According to r2SCAN+D3(BJ)-ATM, a sheet of Sn$_2$O$_3$ in C2/m, No. 12 (1 layer) has a hole effective mass m$_h$* harmonically averaged over directions of 0.956 m_0. According to mBEEF, Na2AgCl3 in Immm (remark: doubtful) has a hole effective mass m$_h$* harmonically averaged over directions of 1.567 m_0.